DFT results

| crystal | space group | functional | E_form [eV atom⁻¹] |
|---|---|---|---|
| ZnPt9Pd2 | P4/mmm, no. 123 | DFT-r2SCAN | -0.15 |
| SnAu2Ca3 | P4/mmm, no. 123 | DFT-r2SCAN | -0.79 |
| Fe4PaP12 | Im-3, no. 204 | DFT-r2SCAN | -0.56 |
| K2AgCuF6 | Fm-3m | DFT-r2SCAN | -2.24 |
| Ga2In2Ag3 | C2/m, no. 12 | DFT-r2SCAN | 0.02 |
| CrSe2O6 | P21/c, no. 14 | r²SCAN+U | -1.25 |
| VTl2LiCl6 | C2/m, no. 12 | r²SCAN+U+rVV10 | -1.51 |
| Cs2Ag2PdBr6 | C2/m | r²SCAN+rVV10 | -1.03 |
| ordered LaPd2In0.5Al1.5 | P-4m2, no. 115 | DFT-r2SCAN | -0.85 |
| Al2Cr2V3 | R-3m, no. 166 | DFT-r2SCAN | -0.18 |
| Ta2W2O11 | C2 | DFT-r2SCAN | -2.57 |
| PuLi3As2 | P-3m1, no. 164 | DFT-r2SCAN | -1.04 |